Computed values

| Compound | Space group | Case | Functional | Remark | Result |
|---|---|---|---|---|---|
| As vacancy in the interfacial region of pseudomorphic Al0.25Ga0.75As on GaAs(001) | - | 2.1 Å into the Al0.25Ga0.75As from interface 1, at a site bonded to 1 Al + 3 Ga | TASK | one site in one model; the same calculation in HSE06 missed its lab check | defect effective U parameter centered on charge state +2 -0.39 eV; defect effective U parameter centered on charge state +1 1.09 eV |
| clean β-Ga2O3(010) surface | - | gain peak (mostly the antisymmetric C-H stretch of CH3 bonded to N) in the infrared difference spectrum (after less before, reacting groups only, field normal to the surface, 20 cm-1 line width) of the step SiMe3(NMe2) → SiMe3* + NMe2*, 1.4 nm² cell | r2SCAN+rVV10 | not checked against measurements; the product may have lower forms | infrared intensity per cell of a single line as high as the gain peak 4.1 km/mol |
| Si substituting for Ga near the SiO2/GaN interfaces on both polar faces | - | 3.3 Å into the GaN from interface 1, the Ga face, (0001), of GaN against SiO2, at a site bonded to 4 N | TASK | one site in one model; the same calculation in HSE06 missed its lab check | Fermi level position above the GaN VBM where the stable charge state changes between +1 and 0 2.36 eV |
| hydroxylated monoclinic ZrO2(001) (bridging OH density 7.5 nm⁻²) | - | band of the Zr-O stretch of O bonded to Mo and Zr (one mode per cell) at the reacting site after the step O-H* + MoO2Cl2 → O-MoO2Cl* + HCl, 1.1 nm² cell | r2SCAN+rVV10 | not checked against measurements; the product may have lower forms; less sure, as it couples to atoms that were held | IR intensity per cell with the field normal to the surface 2.4 km/mol |
| CH3 adsorbate on Ru(10-15) predosed with 1.2 dmpd per square nanometre | - | 1.69 nm² cell, dmpd: 2,4-dimethylpentadienyl | optB88-vdW//rev-vdW-DF2 | the same calculation in rev-vdW-DF2 missed its lab check on clean surfaces; the clean surface's cell may differ in width | ΔE_ads relative to the clean surface (positive = weaker adsorption) 0.05 eV |
| rhombohedral lanthanum aluminum oxide | R-3c | pair made of a F substitutional on O and a Mg substitutional on Al, in its lowest form at each charge | HSE06 hybrid DFT | rough, as the host's stress is far from linear; not checked against measurements | dε(+1/0)/dP, referenced to the VBM -5 meV/GPa; pressure coefficient of the depth of the (+1/0) charge transition level below the conduction band edge -4 meV/GPa |
| aluminium nitride | P63mc | V substituting for Al at a c-type threading screw dislocation (TSD), Burgers vector [0001], line along [0001], lowest core structure found, one defect per 10.0 Å of line | HSE06 on r2SCAN geometries | not checked against measurements | +2/+1 charge-state transition energy in the bulk crystal, away from the dislocation, referenced to the bulk valence band edge 1.32 eV; +1/0 charge-state transition energy in the bulk crystal, away from the dislocation, referenced to the bulk valence band edge 2.29 eV; 0/-1 charge-state transition energy in the bulk crystal, away from the dislocation, referenced to the bulk valence band edge 4.67 eV |
| amorphous HfO2 on monolayer WS2 | - | O atom (bonded to 3 Hf at 1.99 to 2.12 Å; 3.9 Å from the defect's centre; 3.3 Å into the amorphous HfO2 from the interface) at an O vacancy (charge +2; 2.1 Å into the amorphous HfO2 from the interface) in a stack | HSE06 ΔSCF on HSE06+D3(BJ) geometries | atoms' shifts narrowly missed their lab check; one small model of the interface; includes a wider rearrangement of the stack | O 1s CLS vs. the same atom with the defect absent 1.07 eV |
| aqueous cleavage of the Si-O bond of Si(CH3)2-O in the ring Si(CH3)2O(SiH2O)3 (a cluster model of a low-k organosilicate) by acid hydrolysis with H3O⁺ | - | 3 further explicit waters, etchant at 1 mol/L, an alternative to the lowest path found, direct path with no adduct | r2SCAN-D4/SMD//B3LYP-D4 | this method missed its lab check; probably too high, as the hydronium must stay beside the bond | Gibbs energy of activation at 25 °C taken as the largest increase from the reactants or any preceding minimum 103.1 kJ/mol |
| (100) silicon substrate, originally bare with buckled dimers in a p(2×2) pattern, that has taken up 6.8 × 10¹⁴ HBr/cm² | - | recoil ejection of Br from the surface, kick along the outward normal to the Br atom, which has 1 Br-Si bond to the surface and is outermost, 1.18 nm² cell at 0 K | PBEsol on r2SCAN geometries | the same calculation in r2SCAN missed its lab check on differences between elements' cohesive energies | energy cost of removing a neutral bromine atom with all atomic positions fixed 4.06 eV |
| bare β-Si3N4(0001) | - | band of the antisymmetric Si-N stretch of N bonded to three Si (mixed with the skeletal bend at Si bonded to four N; the lower in wavenumber of 2 such; one mode per cell) at the reacting site after the step SiMe3(NMe2) → SiMe3* + NMe2*, 1.5 nm² cell | rev-vdW-DF2 | the product may have lower forms | ⟨d⟩ of the stretching bonds 1.783 Å |
| hydroxylated monoclinic HfO2(-111), with 2.3 terminal OH and 2.3 bridging OH per nm² | - | intact adsorbed dicobalt hexacarbonyl tert-butylacetylene, coverage 0.76 per nm² | r2SCAN on r2SCAN+rVV10 geometries | - | ΔE_vac relative to the adsorbate-free surface -0.65 eV |